{"compound": "SnSSe/HfSe2 heterobilayer (SnSSe on top, ordered Se-Sn-S from the bottom) under interlayer sliding from AbC AcB to AbC BaC stacking", "system": "sites labeled bottom to top, uppercase for anions and lowercase for cations, strained to the same lattice parameter", "method": "rev-vdW-DF2", "remark": "not checked against measurements; sensitive to the choice of valence shells", "interlayer binding energy (in AbC AcB stacking) [meV/Å²]": 18.74, "sliding barrier (out of AbC AcB stacking) [meV per unit cell]": 22.33, "sliding barrier per area (out of AbC AcB stacking) [meV/Å²]": 1.838, "sliding barrier (out of AbC BaC stacking) [meV per unit cell]": 7.44, "peak interlayer shear stress (out of AbC AcB stacking) [MPa]": 382}
{"compound": "PtSSe/HfS2 heterobilayer (PtSSe on top, ordered Se-Pt-S from the bottom) under interlayer sliding from AbC AcB to AbC BaC stacking", "system": "sites labeled bottom to top, uppercase for anions and lowercase for cations, strained to the same lattice parameter", "method": "optB86b-vdW", "remark": "not checked against measurements; sensitive to the choice of valence shells", "interlayer binding energy (in AbC AcB stacking) [meV/Å²]": 21.59, "sliding barrier (out of AbC AcB stacking) [meV per unit cell]": 22.73, "sliding barrier per area (out of AbC AcB stacking) [meV/Å²]": 2.005, "sliding barrier (out of AbC BaC stacking) [meV per unit cell]": 5.68, "peak interlayer shear stress (out of AbC AcB stacking) [MPa]": 399}
{"compound": "PtSSe (Se-Pt-S from the bottom) on PtS2 bilayer sliding from AbC AbC to AbC BcA stacking", "system": "sites labeled bottom to top, uppercase for anions and lowercase for cations, strained to the same lattice parameter", "method": "rev-vdW-DF2", "remark": "not checked against measurements; sensitive to the choice of valence shells", "interlayer binding energy (in AbC AbC stacking) [meV/Å²]": 21.46, "sliding barrier (out of AbC AbC stacking) [meV per unit cell]": 41.15, "sliding barrier per area (out of AbC AbC stacking) [meV/Å²]": 3.697, "sliding barrier (out of AbC BcA stacking) [meV per unit cell]": 10.10, "peak interlayer shear stress (out of AbC AbC stacking) [MPa]": 889}
{"compound": "a stack of WSe2, MoSe2 and WSe2 (bottom to top) in AbA BcB AbA stacking", "system": "sites lettered from the bottom, anions in capitals, strained to a common lattice", "method": "rev-vdW-DF2", "remark": "not checked against measurements; sensitive to the choice of valence shells", "interlayer binding energy (per interface) [meV/Å²]": 22.60}
{"compound": "bilayer of boron phosphide on MoSSe (Se-Mo-S from the bottom) sliding from AbA Ba to AbA Cb stacking", "system": "sites labeled bottom to top, uppercase for anions and lowercase for cations, strained to the same lattice parameter", "method": "optB86b-vdW", "remark": "not checked against measurements; sensitive to the choice of valence shells", "interlayer binding energy (in AbA Cb stacking) [meV/Å²]": 25.45, "sliding barrier (out of AbA Cb stacking) [meV per unit cell]": 28.91, "sliding barrier per area (out of AbA Cb stacking) [meV/Å²]": 3.224, "sliding barrier (out of AbA Ba stacking) [meV per unit cell]": 0.43, "peak interlayer shear stress (out of AbA Cb stacking) [MPa]": 598}
{"compound": "4-layer WS2 with AbA BcB CaC AbA stacking", "system": "registry given bottom first, anions in caps", "method": "rev-vdW-DF2", "remark": "not checked against measurements; this method probably binds layers somewhat too strongly", "interlayer binding energy (per interface) [meV/Å²]": 22.50}
{"compound": "HfSSe/SnS2 heterobilayer (HfSSe on top, ordered Se-Hf-S from the bottom) under interlayer sliding from AbC AcB to AbC BaC stacking", "system": "sites labeled bottom to top, uppercase for anions and lowercase for cations, strained to the same lattice parameter", "method": "optB86b-vdW", "remark": "not checked against measurements; sensitive to the choice of valence shells", "interlayer binding energy (in AbC BaC stacking) [meV/Å²]": 20.86, "sliding barrier (out of AbC BaC stacking) [meV per unit cell]": 18.88, "sliding barrier per area (out of AbC BaC stacking) [meV/Å²]": 1.619, "sliding barrier (out of AbC AcB stacking) [meV per unit cell]": 11.09, "peak interlayer shear stress (out of AbC BaC stacking) [MPa]": 368}
{"compound": "monolayer SnSe2 on a polar monolayer of α-In2Se3-type Al2Se3", "system": "1×1 on 1×1 cells, the polar layer strained to fit, the polar layer's dipole away from SnSe2, which lies on its sixfold side", "method": "optB86b-vdW", "remark": "not checked against measurements; sensitive to the choice of valence shells", "interlayer binding energy [meV/Å²]": 20.35, "interlayer spacing between the facing atomic planes [Å]": 3.070}
{"compound": "6-layer WSe2 with stacking sequence AbA-BcB-AbA-BcB-CaC-BcB", "system": "registry given bottom first, anions in caps", "method": "optB86b-vdW", "remark": "not checked against measurements; sensitive to the choice of valence shells", "interlayer binding energy (per interface) [meV/Å²]": 24.85}
{"compound": "MoS2 monolayer on a polar CuGaP2Se6 monolayer", "system": "2×2 overlayer on a 1×1 polar substrate strained to fit, Cu side up, substrate P↑ (toward MoS2)", "method": "rev-vdW-DF2", "remark": "not checked against measurements; sensitive to the choice of valence shells", "interlayer binding energy [meV/Å²]": 19.23, "interlayer spacing between the facing atomic planes [Å]": 3.290}
{"compound": "a bilayer of ZrSSe (Se-Zr-S from the bottom) on PtSe2 sliding from AbC AbC to AbC BcA stacking", "system": "sites lettered from the bottom, anions in capitals, strained to a common lattice", "method": "DFT (LDA)", "remark": "not checked against measurements; rough, as the gap is nearly or fully closed; the LDA lacks long-range dispersion", "interlayer binding energy (in AbC AbC stacking) [meV/Å²]": 16.66}
{"compound": "parallel bilayer of CdI2-type ZnI2 sliding from AbC AbC to AbC BcA stacking", "system": "registry given bottom first, anions in caps", "method": "DFT (LDA)", "remark": "not checked against measurements; the LDA lacks long-range dispersion", "interlayer binding energy (in AbC AbC stacking) [meV/Å²]": 8.25}
{"compound": "AbA–CaC–BcB–CaC–AcA-stacked 5-layer MoS2", "system": "registry given bottom first, anions in caps", "method": "rev-vdW-DF2", "remark": "not checked against measurements; this method probably binds layers somewhat too strongly", "interlayer binding energy (per interface) [meV/Å²]": 22.69}
{"compound": "3-layer stack of α-In2Se3-type Ga2Se3 (fourfold side up) in AcBbA BaCcB CbAaC stacking", "system": "registry given bottom first, anions in caps", "method": "DFT (LDA)", "remark": "not checked against measurements; rough, as the gap is nearly or fully closed; the LDA lacks long-range dispersion", "interlayer binding energy (per interface) [meV/Å²]": 10.64}
{"compound": "4-layer GaSe stack in AbbA BccB CbbC AccA stacking order", "system": "registry given bottom first, anions in caps", "method": "DFT (LDA)", "remark": "not checked against measurements; the LDA lacks long-range dispersion", "interlayer binding energy (per interface) [meV/Å²]": 8.85}
{"compound": "PtSSe/ZrS2 heterobilayer (PtSSe on top, ordered Se-Pt-S from the bottom) under interlayer sliding from AbC AcB to AbC BaC stacking", "system": "sites labeled bottom to top, uppercase for anions and lowercase for cations, strained to the same lattice parameter", "method": "DFT (LDA)", "remark": "not checked against measurements; the LDA lacks long-range dispersion", "interlayer binding energy (in AbC AcB stacking) [meV/Å²]": 13.13}